Calculated properties

amorphous In-Zn mixed oxide with a molar In-to-Zn ratio of 2:1, In atom (neighbours O at 2.02, 2.10 and 2.30 Å; H at 1.90 Å; nearest metal In at 3.06 Å; 1.77 Å from the defect) at an O vacancy holding one H (charge 0; as H on metal; the missing O was bonded to 3 In; nearest metals In at 1.8 Å, In at 2.3 Å, In at 2.3 Å, Zn at 3.1 Å and In at 3.5 Å) by DFT (r2SCAN) (remark: a learned potential made the glass; it may ionize in a larger cell; this form is never the stable one in HSE06) -> site-projected s spin magnetisation (PAW sphere) 0.025 electrons, p component of the local spin magnetization in the PAW sphere 0.044 electrons, d component of the site-projected spin magnetisation (PAW sphere) 0.011 electrons
amorphous InGaZnO4 of low density (5.24 g/cm³), H atom (neighbours Zn at 1.75 Å (which has 2 O), In at 1.90 Å (3 O); nearest O at 2.53 and 2.93 Å) at an O vacancy holding one H (charge 0; as H on metal; the missing O was bonded to 2 In, 1 Ga and 1 Zn; nearest metals Zn at 1.7 Å, Ga at 1.9 Å, In at 2.3 Å, In at 2.6 Å and In at 3.9 Å) by HSE06 on r²SCAN geometries (remark: a learned potential made the glass; this form is never the stable one in HSE06) -> site-projected s spin magnetisation (PAW sphere) 0.029 electrons
amorphous Ga2O3, Ga atom (neighbours O at 1.83 and 1.91 Å; H at 1.56 Å; nearest metal Ga at 2.70 Å; 1.12 Å from the defect) at an O vacancy with one H 2.1 Å away (charge 0; as H on metal; the missing O was bonded to 3 Ga; the metals nearest to the vacant site are Ga at 1.1 Å, Ga at 1.8 Å, Ga at 3.0 Å, Ga at 3.5 Å and Ga at 3.7 Å) by DFT (r2SCAN) (remark: a learned potential made the glass; this form is never the stable one in HSE06) -> site-projected s spin magnetisation (PAW sphere) 0.007 electrons, p component of the local spin magnetization in the PAW sphere 0.107 electrons, d component of the site-projected spin magnetisation (PAW sphere) 0.020 electrons
a-InGaZnO (In:Ga:Zn = 4:2:3), In atom (neighbours O at 2.08, 2.08, 2.10, 2.18 and 2.26 Å; nearest metal Ga at 3.13 Å; 5.1 Å from the defect) at an O vacancy holding one H (charge 0; as H on metal; the missing O was bonded to 3 In and 1 Zn; nearest metals In at 1.9 Å, In at 2.4 Å, Zn at 2.5 Å, In at 2.6 Å and Zn at 3.6 Å) by HSE06 on r²SCAN geometries (remark: a learned potential made the glass; it may ionize in a larger cell; this form is never the stable one in HSE06) -> site-projected s spin magnetisation (PAW sphere) 0.005 electrons, p component of the local spin magnetization in the PAW sphere 0.002 electrons, d component of the site-projected spin magnetisation (PAW sphere) 0.000 electrons